Simulation summary

BaSrCu$_2$Se$_2$F$_2$ (#99), point defect H$_\text{i}$, under the most favorable growth conditions for the defect; r2SCAN with HSE06 band edges; midgap formation energy: 2.18 eV
Sr3CaHf4O12 (Pm), Ca vacancy; r2SCAN with HSE06 band edges; number of unpaired electrons in the +2 charge state: 0.00; number of unpaired electrons in the +1 charge state: 1; number of unpaired electrons in the 0 charge state: 0.00; number of unpaired electrons in the -1 charge state: 1; number of unpaired electrons in the -2 charge state: 0.00
Ge$_5$Te$_4$S (#44), (010) surface, Te termination above Ge, from the bulk band edges; r2SCAN+rVV10; valence band maximum below the vacuum level: 4.41 eV
La$_2$Mn$_3$Cu$_9$P$_7$ (#174), (10$\bar{1}$0) surface, Cu termination above P and, on the other side, MnP termination above Mn; r2SCAN meta-GGA; surface energy averaged over both terminations: 1.12 J/m^2; isotropic part of the mean tensile surface stress: 0.7 N/m